formula	space group	system	functional	remark	result
Ru(10-10) with one Ru atom 0.7 Å below the surface replaced by H	-	H at the side of the vacancy, vacancy formation included	RPBE on rescaled rev-vdW-DF2 geometries	the same calculation in rev-vdW-DF2 missed its lab check on pure metals	E_f(H_Ru) with μ_H = ½ E(H2, g) and μ_Ru from bulk Ru 1.13 eV; energy of the impurity at this site relative to the same kind of site 4.6 Å deep (negative means more stable here) -1.33 eV
SiI3OC(CH3)(CHC(CH3)(O)) adsorbed on Ni/Si-terminated NiSi(010) (axes b < a < c)	-	-	RPBE//rev-vdW-DF2	the same calculation in rev-vdW-DF2 missed its lab check; a lower, chelated state may have been missed; may include a sideways shift of the top layer, which this method favours	E_ads (negative if bound) -0.36 eV; formation energy, gas references CH4, H2O, SiH4, HI and H2 4.08 eV
zinc-blende ZnS(110) at one H2S per top Zn, of which 1/3 have split into SH and H	-	surface Zn atom (bonded to 3 S, and to Cl of the adsorbate; 2.0 Å below the adsorbate-free surface's top heavy atom) beside reacted HCl (split into Cl (on Zn) and H (on S)), areal coverage of 0.82 per square nanometer	PBEsol ΔSCF on r2SCAN+rVV10 geometries	its lab check passed, but had no case like this; the surface is metastable, as it has a lower form; other products may be lower	Zn 2p3/2 core-level shift with respect to the substrate line -0.18 eV
Mo3Si	Pm-3n	Y on Si's site	RPBE on r2SCAN geometries	not checked against measurements	defect formation energy of dissolved Y, chemical potentials fixed by bulk Y and bulk Si 4.28 eV
HNMe2 adsorbed on bare monoclinic ZrO2(001)	-	molecular adsorption, coverage 0.93 nm⁻²	r2SCAN+rVV10	the surface is metastable, as it has a lower form	shortest N-Zr bond length between adsorbate and surface 2.36 Å; largest change in C-N bond length on adsorption 0.026 Å
a single W adatom on Pt(111) under 3% of biaxial tension	-	-	RPBE	the same calculation in r2SCAN+rVV10 missed its lab check on metal adatoms; the adatom is metastable, as it's lower once it enters or rearranges the surface; the program warned about an electronic state	energy change on adsorbing an isolated atom on the surface (negative if bound) -6.508 eV
free-standing monolayer 1H-MoS2 with three empty S columns encircling one ring and one adsorbed Nb atom	-	-	RPBE on r2SCAN+rVV10 geometries	not checked against measurements; leaving the opening costs more	through-sheet diffusion barrier from where the atom lands 2.53 eV
aqueous Si-Ge scission with HF2⁻ as the etching species (Si(OH)3-Ge(GeH3)3 cluster for SiGe)	-	3 added explicit waters, c(etchant) = 1 mol/L, along the associative path	ωB97M-V/SMD//B3LYP-D4	this method missed its lab check	electronic energy of the pre-reaction complex with respect to the separated reactants -64.7 kJ/mol; relative electronic energy of TS1 (Si–F bond forming, separated reactants = 0) -23.2 kJ/mol; electronic energy change from the separated reactants to the first intermediate (adduct) -51.9 kJ/mol; electronic energy of TS2 (Si-Ge bond cleavage) relative to the separated reactants -41.9 kJ/mol; electronic energy of the second intermediate (bond cleaved, new group on the central atom) relative to the separated reactants -76.0 kJ/mol; third transition-state electronic energy for 3 hydrogen transfers, referenced to infinitely separated reactants -34.1 kJ/mol